Simulation summary

formula  symmetry  system  functional  remark  result
Cs2MoOCl5  I4mm  -  LDA  -  magnetization M 0.11 μ_B/atom
intermetallic V2Ir3Al  P4/mmm  -  AM05  -  near-Fermi-level density of states (DOS, window half-width ≈ 0.4 eV) 0.781 states/eV per atom
ordered PbS0.5Se0.25Te0.25(10-10)  R-3m  slab thickness = 3.7 Å  AM05  doubtful: it includes the strain energy of another functional's geometry  surface energy 0.44 J/m2
WMo2VTe8  P3m1  neutral Te vacancy (site 2 of 8), 36-atom cell  r2SCAN+rVV10  -  net spin magnetic moment per cell 5.062 Bohr magnetons; highest spin magnetic moment among all atomic sites 1.241 Bohr magnetons
intermetallic FeIr4Zn  P4/mmm  -  PBEsol  not the ground state  magnetization M 0.32 μ_B/atom
intermetallic Sc2Co3Cu3Au  Cm  -  r2SCAN  doubtful: the cell and its end members may not have kept one structure  Sc2Co3Cu4–Sc2Co3Au4 mixing energy (Fmmm endmembers as reference) -18.57 meV atom⁻¹
CaB2C2  I4/mcm  -  r2SCAN  -  atomic volume 10.6 Å³/atom
UAsTe  P4/nmm  (100) surface, 4.1 Å film  r2SCAN  doubtful: the cell isn't fully relaxed  workfunction 4.93 eV
Ga8Te3Se4S  P1  Bi substituting for Te (site 1 of 3), 1 in 6  LDA  doubtful: it includes the strain energy of another functional's geometry  substitution energy 1.26 eV
platinum nickel phosphide (Pt6Ni5P)  Immm  -  BEEF-vdW  doubtful: it includes the strain energy of another functional's geometry  E_f -0.10 eV atom⁻¹
LuCo3B2  P6/mmm  Sc substituting for Lu, 1 in 6  HSE06  -  substitution energy -0.26 eV
barium zinc arsenide (Ba2ZnAs2)  C2/c  Ga_Zn defect, substituted fraction x = 1/6  LDA  doubtful  net spin magnetic moment per cell 0.000 Bohr magnetons; highest spin magnetic moment among all atomic sites 0.000 Bohr magnetons
titanium monotelluride (TiTe)  P4/nmm  Ti_i (q = 0) defect, supercell of 32 atoms, under tellurium-rich conditions  LDA  doubtful: it includes the strain energy of another functional's geometry  formation enthalpy 3.07 eV
intermetallic LaSc2Ga2  I4/mmm  Ga_La (q = 0) defect, 25-atom supercell  HSE06  -  near-Fermi-level density of states (DOS, window half-width ≈ 0.4 eV) 0.708 states/eV per atom
lithium hydroxide (LiOH)  P4/nmm  O_i (q = 0) defect, 48-atom supercell  r2SCAN+D3(BJ)  -  theoretical largest energy gap near the Fermi level 4.455 eV; theoretical E_LUMO − E_HOMO 4.455 eV
intermetallic TiTaAl4  I-4m2  V_Ta (q = 0) defect, 24-atom supercell  TM  -  near-Fermi-level density of states (DOS, window half-width ≈ 0.4 eV) 0.433 states/eV per atom
Y2Lu2S3O4  Amm2  -  SCAN  doubtful: it includes the strain energy of another functional's geometry  E_f -3.19 eV atom⁻¹
intermetallic NbCo5  F-43m  V_Co (q = 0) defect (6-fold site), 24-atom supercell  HSE06  -  near-Fermi-level density of states (DOS, window half-width ≈ 0.4 eV) 0.409 states/eV per atom; spin polarization ratio near the Fermi energy -27.63 %; net spin magnetic moment per cell 31.21 Bohr magnetons; highest spin magnetic moment among all atomic sites 2.015 Bohr magnetons
potassium lanthanum oxide (KLaO2)  P63/mmc  Sr_K defect, substituted fraction x = 1/8  HSE06  doubtful: it includes the strain energy of another functional's geometry  substitution energy 0.66 eV
intermetallic Ti5Rh4Pd  P4/mmm  -  PET-MAD-S 1.6 (machine-learned potential)  -  elastic stiffness constant C44 52.59 GPa; ν_VRH 0.391; polycrystalline longitudinal sound velocity 4.989 km/s; v_t (polycrystal) 2.109 km/s; Debye temperature derived from elastic moduli 288.0 K
intermetallic Cr5Fe3  Cmmm  -  r2SCAN  doubtful: the run may have ended in a false, metastable or unconverged electronic or spin state  E_f 0.19 eV atom⁻¹
intermetallic Ti4CuGa5(110)  P4/m  slab thickness = 8.8 Å  HSE06  doubtful: it includes the strain energy of another functional's geometry  surface energy 2.20 J/m2
intermetallic Rh3PtGa2  P2/m  -  SG4  -  near-Fermi-level density of states (DOS, window half-width ≈ 0.4 eV) 0.694 states/eV per atom
intermetallic LaYAl2  P4/mmm  Ge_Al defect, substituted fraction x = 1/16  HSE06  -  near-Fermi-level density of states (DOS, window half-width ≈ 0.4 eV) 0.362 states/eV per atom
intermetallic Ba3MgAg2  P4/mmm  V_Ag (q = 0) defect, 24-atom supercell, referenced to the pure elements  r2SCAN  -  formation enthalpy 0.53 eV
Ir2O2F3(001)  C2/c  slab thickness = 13.6 Å  PBEsol  -  surface energy 1.44 J/m2
scandium zinc vanadium oxide (ScZnVO4)  Imma  S_O defect (next to 2 Sc, 1 V and 1 Zn), substituted fraction x = 1/16  HSEsol  -  net spin magnetic moment per cell 8 Bohr magnetons; highest spin magnetic moment among all atomic sites 1.653 Bohr magnetons
ordered ScTa0.5Nb0.5O4  Immm  -  PBEsol  -  mean electronic dielectric constant ε_∞ 5.590; orientationally averaged refractive index in the long-wavelength limit 2.364
ScPd7As2  I4/mmm  (100) surface, 8.0 Å film  r2SCAN+D3(BJ)  doubtful: it includes the strain energy of another functional's geometry  surface energy 1.69 J/m2
strontium copper arsenide (SrCuAs)  P63/mmc  (11-20) facet, slab thickness = 6.3 Å  r2SCAN+SOC  doubtful: it includes the strain energy of another functional's geometry  surface energy 1.01 J/m2
ScPd2AgGa2  P-3m1  -  MACE-MPA-0 (machine-learned potential)  without LO-TO splitting  top zone-centre optical mode 209 1/cm
chalcopyrite ZnSnP2  I-42d  Sc substituting for Zn, 1 in 10  MACE-MPA-0+D3(BJ) (machine-learned potential)  -  substitution energy -0.95 eV